[ωB97M-V//ωB97X-D3(BJ)] gas-phase dissociative electron attachment e⁻ + As(OEt) → As⁻ + OEt (remark: not checked against measurements; a structure keeps a stray imaginary mode): thermochemical threshold energy at 0 K = 1.88 eV
[r²SCAN-D4//ωB97X-D3(BJ)] gas-phase ion-pair formation e⁻ + GaCl(NMe2)2 → Ga(NMe2)2⁺ + Cl⁻ + e⁻ (remark: not checked against measurements): thermochemical threshold energy at 0 K = 7.20 eV
[ωB97M-V//ωB97X-D3(BJ)] dissociative electron attachment to gas-phase Nb(SH)5 producing Nb(SH)4⁻ and SH (remark: not checked against measurements; far from the other functionals; a ground state's spin is unsure): thermochemical threshold energy at 0 K = -0.13 eV
[r²SCAN-D4//ωB97X-D3(BJ)] gas-phase dissociative ionization e⁻ + MoOCl(NEt2) → MoCl(NEt2) + O⁺ + 2 e⁻ (remark: not checked against measurements; a ground state's spin is unsure): thermochemical threshold energy at 0 K = 20.33 eV
[CCSD(T)//ωB97X-D3(BJ)] gas-phase dissociative ionization e⁻ + MoMe(CO)3 → Mo(CO)3 + CH3⁺ + 2 e⁻ (remark: not checked against measurements): thermochemical threshold energy at 0 K = 11.40 eV
[ωB97M-V//ωB97X-D3(BJ)] dissociative attachment process e + HfFCl → Cl + HfF⁻ in the gas phase (remark: not checked against measurements): thermochemical threshold energy at 0 K = 5.03 eV
[r²SCAN-D4//ωB97X-D3(BJ)] dissociative electron ionisation of isolated C2F3I to CFICF⁺ + F + 2e⁻ (cation rearranged), parent molecule: trifluoroiodoethylene: thermochemical threshold energy at 0 K = 14.26 eV
[PBE0-D3(BJ)//ωB97X-D3(BJ)] gas-phase ion-pair formation e⁻ + Ge(OH)(dmamp) → Ge(OH)⁻ + dmamp⁺ (rearranged) + e⁻, dmamp: 1-dimethylamino-2-methyl-2-propoxo (remark: not checked against measurements): thermochemical threshold energy at 0 K = 8.45 eV